crystal & symmetry & theory & bulk modulus [GPa] & experiment \\
\hline
YRhTe & F$\bar{4}$3m & PBEsol & 110 & - \\
SrCdSn & P6$_3$mc & PET-OMat-S (machine-learned potential) & 37 & - \\
Ba$_3$SiSe$_5$ & I4/mcm & MACE-MPA-0 (machine-learned potential) & 35 & - \\
MgScHf & I4mm & PBEsol & 64 & - \\
Ti$_4$C$_2$AsP & P$\bar{6}$m2 & PET-OMAD-S (machine-learned potential) & 177 & - \\
ordered Ba$_{0.25}$Sr$_{0.75}$PtNi & Pmm2 & MACE-MPA-0 (machine-learned potential) & 88 & - \\
NbW4 & I4/mmm & SevenNet-0 (machine-learned potential) & 241 & - \\
VZn$_7$ & Fm$\bar{3}$m & PET-OMat-S (machine-learned potential) & 80 & - \\
ordered InBr$_{0.6}$I$_{0.4}$ & C2/m & PBEsol & 15 & - \\
TaNbRu & I4mm & HSE06 & 249 & - \\
Nb5Cr & Cmmm & PET-OMat-S (machine-learned potential) & 179 & - \\
AuPO$_4$ (gold(III) phosphate) & C2/c & PBEsol & 30 & - \\
Pt$_3$Mg & Cmmm & rev-vdW-DF2 & 201 & - \\
ordered Hf$_{0.5}$Zr$_{0.5}$Ge & R$\bar{3}$m & PBEsol & 122 & - \\
BaY$_2$O$_4$ (barium yttrium oxide) & Fd$\bar{3}$m & HSE06 & 113 & - \\
Mg6SnAl & P4/mmm & PET-MAD-S 1.6 (machine-learned potential) & 45 & - \\
InBNAs & Amm2 & PET-OMat-S+D3(BJ) (machine-learned potential) & 68 & - \\
BaGa$_3$Al$_4$ & P4/mmm & PET-OMat-S (machine-learned potential) & 54 & - \\
W3MoS7O & Pm & rVV10 & 60 & - \\
Na$_2$ZnSiSe$_4$ & I$\bar{4}$2m & PBEsol & 32 & - \\
Th4N4Cl3F & Cm & PBEsol & 26 & - \\
Hf$_2$Ti$_2$N$_3$ & Imm2 & MACE-MPA-0 (machine-learned potential) & 239 & - \\
Ga$_4$AlBN$_2$As$_4$ & Cm & PBEsol & 94 & - \\
K$_2$Ag$_2$ZrSe$_4$ & C2/m & MACE-MPA-0+D3(BJ) (machine-learned potential) & 37 & - \\
CdIn$_2$GeN$_4$ & I$\bar{4}$2m & PET-OMat-S (machine-learned potential) & 128 & - \\
ordered In$_{0.5}$Ga$_{0.5}$P$_{0.25}$Sb$_{0.75}$ & Cm & PBEsol & 52 & - \\
CaZrO$_3$ (calcium zirconate) & R$\bar{3}$ & PET-OMat-S (machine-learned potential) & 125 & CaZrO3 (GdFeO3-type perovskite, Pnma): bulk modulus 154 GPa (isothermal, from high-pressure compression) \\
La2YMg & Pmmm & PBEsol & 33 & - \\
CsInS2 & R-3m & PET-MAD-S 1.6 (machine-learned potential) & 47 & - \\
Zn6TeS4Se & Cm & PET-OMAD-S+D3(BJ) (machine-learned potential) & 74 & - \\
ordered Sr$_{0.5}$Ca$_{0.5}$I$_{0.25}$Br$_{1.75}$ & Cm & rVV10 & 16 & - \\
Zr$_2$AuAg & I4/mmm & PBEsol & 130 & - \\